crystal, space group, functional, long-wavelength index of refraction, optical dielectric constant, n at 589 nm, long-wavelength refractive-index anisotropy, birefringence at a wavelength of 589 nm, direct optical absorption onset E_onset at 1 μm⁻¹ [eV]
K2AcNpSe4, "P2/m, #10", r2SCAN+rVV10 shifted to the HSE06 gap, 2.25, 5.06, 2.57, 0.231, 0.768, 2.10